First-principles data

| formula | case | method | remark | result |
|---|---|---|---|---|
| TiN (100), bare | reaction Ru(EtCp)2 → C14H17Ru* + H* (by C-H scission, on the surface's metal atoms; Ru(EtCp)2 = bis(ethylcyclopentadienyl)ruthenium) at a full inhibitor layer of octylphosphonic acid (bound by OctPO3H2 → PC8H18O3* + ½ H2; 5.0 per nm²), supercell area of 1.78 nm² | optB88-vdW//r2SCAN+rVV10 | not checked against measurements; from a constrained structure, not a true saddle; its electronic state is in doubt | transition-state energy relative to the adsorbed state 3.46 eV |
| pristine amorphous HfO2 | reaction Mo(CO)6 → Mo(CO)5* + CO, supercell area of 1.19 nm² | rev-vdW-DF2//r2SCAN+rVV10 | r2SCAN+rVV10 missed its lab check on barriers; one patch of a glass that a learned potential made | transition-state energy relative to the adsorbed state 0.95 eV; ΔE_TS (vs. separated reactants) 0.10 eV |